| Compound | Symmetry | System | Theory | Remark | r$_{min}$(C–O), charge state q = +6 [Å] | Δr(C) from the lattice site, q = +6 [Å] | r$_{min}$(C–O), charge state q = +4 [Å] | Δr(C) from the lattice site, q = +4 [Å] | r$_{min}$(C–O), charge state q = +3 [Å] | Δr(C) from the lattice site, q = +3 [Å] |
|---|---|---|---|---|---|---|---|---|---|---|
| polar orthorhombic HfO$_2$ | Pca2$_1$ | C substituting for O (C$_{\mathrm{O}}$), on the 4a site with 4 Hf + 3 O neighbours at a mean 2.33 Å | r2SCAN meta-GGA | this charge state isn't settled | 1.38 | 1.87 | 1.42 | 1.41 | 1.40 | 1.53 |